DFT results

crystal	symmetry	experiment	theory	result
Al2S3	R-3c, #167	density 2.36 g/cm³ (γ); Al2S3 (P61): cohesive energy 4.59 eV per atom (heats of formation)	r²SCAN+rVV10	density ρ 2.91 g cm⁻³; energy above the convex hull of competing phases 28 meV atom⁻¹; E_coh per atom 4.58 eV atom⁻¹
HfSiTe4	Cmc2_1, #36	-	DFT-HSE06	calculated Eg 0.77 eV
SnSr2S4	Ama2, #40	-	r²SCAN+rVV10	shear modulus G 19 GPa; Young's modulus 50 GPa
MgCu2SiTe3S(001) slab	Cm, #8	-	r²SCAN+rVV10	surface energy per unit area 0.46 J/m2